According to r²SCAN, cubic VMn2 (Fd-3m) has a N(E) within ~0.2 eV of E_F of 1.571 states/eV per atom, a Hill shear modulus of 88.05 GPa, a modulus of elasticity (Hill average) of 237.6 GPa, a single-crystal elastic constant C11 of 330.8 GPa, a single-crystal elastic constant C12 of 228.9 GPa and a single-crystal elastic constant C44 of 127.0 GPa.

At the PET-MAD-S 1.6 (machine-learned potential) level, orthorhombic La4Ag5Au (Amm2) shows a volume per atom of 26 Å³/atom.

According to DD-r2SCANH, SrBi2SnO6 (R3) (remark: doubtful: the cells may differ in a second way, such as a distortion that only some of them made, so their differences needn't come from the stated change) has a computed band gap of 4.7 eV.

According to r²SCAN, tetragonal Zr8CoNiGa2 (P422) has a N(E) within ~0.4 eV of E_F of 1.206 states/eV per atom, a single-crystal elastic constant C11 of 167.7 GPa, a single-crystal elastic constant C12 of 105.6 GPa, a single-crystal elastic constant C13 of 83.97 GPa, a single-crystal elastic constant C33 of 148.4 GPa and a single-crystal elastic constant C44 of 14.59 GPa.